At the r²SCAN+D3(BJ) level, a free-standing 2D crystal of Hf2TiS6 in No. 12 (1L) shows an electron affinity (EA) of 5.60 eV.